Q: What does r2SCAN+U and HSE06 give for Sr6ScCr(BO3)6 [R-3, No. 148]?
A: The position of the strongest infrared absorption band is 1196 cm⁻¹, the maximum IR mode intensity is 7902 km/mol, the combined IR intensity of all vibrational modes is 25502 km/mol and the highest longitudinal-optic (LO) polar mode frequency is 1349 cm⁻¹.

Q: What does r2SCAN+rVV10 and r2SCAN give for the strontium tin selenide Sr3SnSe4 [Pmm2, No. 25]?
A: The position of the strongest infrared absorption band is 64 cm⁻¹, the maximum IR mode intensity is 384 km/mol, the combined IR intensity of all vibrational modes is 2135 km/mol and the highest longitudinal-optic (LO) polar mode frequency is 200 cm⁻¹.

Q: What does r2SCAN+rVV10 and r2SCAN give for Sr3AsP [P21/c]?
A: The position of the strongest infrared absorption band is 242 cm⁻¹, the maximum IR mode intensity is 356 km/mol, the combined IR intensity of all vibrational modes is 1850 km/mol and the highest longitudinal-optic (LO) polar mode frequency is 280 cm⁻¹.

Task: estimate the r2SCAN+rVV10 and r2SCAN result for the rubidium ytterbium bromide RbYbBr3 [Pnma, No. 62].
Answer: position of the strongest infrared absorption band 152 cm⁻¹, maximum IR mode intensity 61.9 km/mol, combined IR intensity of all vibrational modes 336 km/mol and highest longitudinal-optic (LO) polar mode frequency 177 cm⁻¹

Q: What does r²SCAN give for the silver scandium titanium sulfide Ag2Sc2TiS6 [P-31m, No. 162]?
A: The position of the strongest infrared absorption band is 174 cm⁻¹, the maximum IR mode intensity is 5115 km/mol, the combined IR intensity of all vibrational modes is 9956 km/mol and the highest longitudinal-optic (LO) polar mode frequency is 384 cm⁻¹.

Task: estimate the r²SCAN result for the lithium barium tantalum nitride Li3Ba2TaN4 [C2/c, No. 15].
Answer: position of the strongest infrared absorption band 657 cm⁻¹, maximum IR mode intensity 1912 km/mol, combined IR intensity of all vibrational modes 8643 km/mol and highest longitudinal-optic (LO) polar mode frequency 839 cm⁻¹

Q: What does r2SCAN+rVV10 and PBEsol+U give for the barium manganese bismuth fluoride BaMnBiF [P4/nmm, No. 129]?
A: The position of the strongest infrared absorption band is 238 cm⁻¹, the maximum IR mode intensity is 421 km/mol, the combined IR intensity of all vibrational modes is 988 km/mol and the highest longitudinal-optic (LO) polar mode frequency is 310 cm⁻¹.

Q: What does r2SCAN+U and HSE06 give for NaFe3(SO4)2(OH)6 [C2, No. 5]?
A: The position of the strongest infrared absorption band is 3570 cm⁻¹, the maximum IR mode intensity is 2412 km/mol, the combined IR intensity of all vibrational modes is 22474 km/mol and the highest longitudinal-optic (LO) polar mode frequency is 3594 cm⁻¹.

Q: What does r2SCAN+rVV10 and r2SCAN give for orthorhombic SiP2 [Pbam]?
A: The position of the strongest infrared absorption band is 490 cm⁻¹, the maximum IR mode intensity is 197 km/mol, the combined IR intensity of all vibrational modes is 497 km/mol and the highest longitudinal-optic (LO) polar mode frequency is 540 cm⁻¹.

Q: What does r2SCAN+rVV10 and r2SCAN give for Mg4Se3S [R3m]?
A: The position of the strongest infrared absorption band is 283 cm⁻¹, the maximum IR mode intensity is 892 km/mol, the combined IR intensity of all vibrational modes is 2461 km/mol and the highest longitudinal-optic (LO) polar mode frequency is 396 cm⁻¹.

Task: estimate the r²SCAN result for HoMoO4F [P21/c].
Answer: position of the strongest infrared absorption band 731 cm⁻¹, maximum IR mode intensity 1231 km/mol, combined IR intensity of all vibrational modes 4998 km/mol and highest longitudinal-optic (LO) polar mode frequency 996 cm⁻¹

Task: estimate the r2SCAN and HSE06 result for the silver hafnium fluoride Ag2HfF7 [C2/c, No. 15].
Answer: position of the strongest infrared absorption band 359 cm⁻¹, maximum IR mode intensity 747 km/mol, combined IR intensity of all vibrational modes 3213 km/mol and highest longitudinal-optic (LO) polar mode frequency 545 cm⁻¹

Task: estimate the r²SCAN result for the holmium copper tin sulfide Ho3CuSnS7 [P63, No. 173].
Answer: position of the strongest infrared absorption band 203 cm⁻¹, maximum IR mode intensity 1171 km/mol, combined IR intensity of all vibrational modes 4513 km/mol and highest longitudinal-optic (LO) polar mode frequency 399 cm⁻¹

Q: What does r2SCAN+rVV10 and r2SCAN give for AuScTe2 [P-421m]?
A: The position of the strongest infrared absorption band is 162 cm⁻¹, the maximum IR mode intensity is 465 km/mol, the combined IR intensity of all vibrational modes is 1333 km/mol and the highest longitudinal-optic (LO) polar mode frequency is 233 cm⁻¹.

Q: What does r2SCAN+rVV10 and r2SCAN give for C14H20Cl2N2Na2O7S2 [C2, No. 5]?
A: The position of the strongest infrared absorption band is 3473 cm⁻¹, the maximum IR mode intensity is 3992 km/mol, the combined IR intensity of all vibrational modes is 14187 km/mol and the highest longitudinal-optic (LO) polar mode frequency is 3689 cm⁻¹.

Q: What does r²SCAN give for Nb2Te3O11 [P21212, No. 18]?
A: The position of the strongest infrared absorption band is 639 cm⁻¹, the maximum IR mode intensity is 3734 km/mol, the combined IR intensity of all vibrational modes is 24230 km/mol and the highest longitudinal-optic (LO) polar mode frequency is 952 cm⁻¹.